{"formula": "GaP", "sg": "F-43m, cubic", "case": "(110) APB, offset in-plane from the ideal structure, fixed normal stress giving 3% compressive strain along the normal, incl. work against it", "xc": "PBEsol on r²SCAN geometries", "remark": "not checked against measurements", "fault energy [mJ/m²]": 509}
{"formula": "RuGa", "sg": "Pm-3m, cubic", "case": "(112) APB, fault vector 1/2[11-1], slid laterally off the ideal configuration", "xc": "r²SCAN", "remark": "this method missed its lab check", "fault energy [mJ/m²]": 615}
{"formula": "Ag", "sg": "Fm-3m, cubic", "case": "intrinsic SF on (111), supercell of reduced length", "xc": "RPBE on r²SCAN geometries", "remark": "the same calculation in r2SCAN missed its lab check on alloys", "fault energy [mJ/m²]": 10.4}
{"formula": "InAs", "sg": "P63mc, hexagonal", "case": "I3 (T2) fault on the (0001) plane", "xc": "PBEsol on r²SCAN geometries", "remark": "not checked against measurements", "fault energy [mJ/m²]": -32.4}